With PW91, we obtain for NiRu2Al3 in P-3m1 (remark: doubtful: it includes the strain energy of another functional's geometry) an enthalpy of mixing ΔH_mix from the Pm-3m end members RuAl and NiAl of -57.78 meV/atom.